Computed values

formula & case & theory & remark & E$_{onset}$(with defect) − E$_{onset}$(without defect) for the same atom's O K-edge absorption [eV] & O K-edge XAS centroid shift vs. the same atom in the defect-free structure [eV] \\
\hline
a-InGaZnO$_{4}$ & O atom (neighbours Zn at 2.04 Å (which has 4 O), In at 2.08 Å (5 O), Zn at 2.09 Å (4 O), In at 2.11 Å (5 O); 2.75 Å from the defect) at an O vacancy (charge 0; the missing O was bonded to 2 In and 1 Zn; nearest metals Zn at 1.7 Å, In at 1.8 Å, In at 2.2 Å, Zn at 2.7 Å and Zn at 3.1 Å) & r2SCAN with a full core hole & such values missed their lab check; a learned potential made the glass & -0.54 & -0.03 \\